Calculated properties

Formula, Symmetry, System, Functional, Volume per atom [Å³/atom]
monoclinic Tl₂HSBr, #11, -, MACE-MPA-0 (machine-learned potential), 29.4
tetragonal LiBaN, #131, -, PET-OMat-S (machine-learned potential), 21.2
orthorhombic BaTeI, #71, -, PBEsol, 41.8
Cu2ThSb2, P-3m1, -, HISS+SOC, 23.7
cubic Ga₄AsP₃, #215, -, PBEsol, 20.7
In5GaP4Sb2, C222, +0.5% uniaxial strain along [010], LDA, 26.9
tetragonal SnGe₆Si, #82, (001)-plane biaxial strain: +3%, PBEsol, 24.6
monoclinic La₄S₄TeSe, #12, -, HISS, 34.6